{"compound": "tetragonal EuC₂", "space_group": "I4/mmm", "system": "(110) surface, terminated by EuC₂ over EuC₂", "method": "r2SCAN", "outward displacement of the outermost Eu atoms relative to the slab centre [angstrom]": -0.09, "outward displacement of the outermost C atoms relative to the slab centre [angstrom]": 0.03}
{"compound": "cubic Al₂Ca₃Si₃O₁₂", "space_group": "Ia3̄d", "system": "B-for-Si substitution (B_Si), at the chemical potential limit most favorable to the defect", "method": "r2SCAN with HSE06 band edges", "remark": "further charges may be stable", "formation energy (E_F = E_g/2) [eV]": 0.93}
{"compound": "cubic ZnRuCoNb", "space_group": "F4̄3m", "system": "(100) surface, terminated by half a plane of NbZn over CoRu", "method": "r2SCAN", "magnetization integrated within the sphere around each topmost Co atom [Bohr magnetons]": 1.52}
{"compound": "tetragonal HfBa₂Se₂S₂", "space_group": "I4/mmm", "system": "Nb-for-Hf substitution (Nb_Hf)", "method": "r2SCAN+rVV10 with HSE06 band edges", "remark": "further charges may be stable", "full width at half maximum of the emission band at room temperature for hole capture at charge 0 [eV]": 0.29}
{"compound": "orthorhombic Ba₄B₂ON₄", "space_group": "Cmce", "system": "Eu-for-Ba substitution (Eu_Ba), Wyckoff position 8f (0, 0.19, 0.31)", "method": "r2SCAN with HSE06 band edges", "remark": "further charges may be stable", "(2+/+) defect level above the top of the valence band [eV]": 0.21, "(2+/+) defect level below the bottom of the conduction band [eV]": 3.79, "(+/0) defect level above the top of the valence band [eV]": 1.82, "(+/0) defect level below the bottom of the conduction band [eV]": 2.19, "(0/-) defect level above the top of the valence band [eV]": 3.78, "(0/-) defect level below the bottom of the conduction band [eV]": 0.22}
{"compound": "triclinic RbSbS₂", "space_group": "P1̄", "system": "F-for-S substitution (F_S), crystallographic site 2i, (x, y, z) = (0.33, 0.98, 0.37)", "method": "r2SCAN+rVV10 with HSE06 band edges", "full width at half maximum of the emission band at room temperature for hole capture at charge -1 [eV]": 0.39}
{"compound": "bixbyite Sc₂O₃", "system": "N–Al defect pair (N_O–Al_Sc)", "method": "HSE06", "remark": "Al_Sc–N_O(+5) can rearrange into a lower defect; the host may rearrange around Al_Sc–N_O(+5)", "pairing energy for Al_Sc⁺ + N_O⁴⁺ ⇌ (Al_Sc-N_O)⁵⁺ (> 0 is attractive) [eV]": 0.64}
{"compound": "Hf2Pd2AlSb", "space_group": "I-42d", "system": "Hf vacancy, in the growth that favours it most", "method": "r2SCAN with HSE06 band edges", "remark": "further charges may be stable", "formation energy (E_F = E_g/2) [eV]": 3.69}